r2SCAN+rVV10 gives trigonal YScCu2O4 (P-3m1) an electron effective mass m* of 0.90 mₑ.
PBEsol predicts that RhCo2Ni (P3m1) has a computed band gap of 0.00 eV.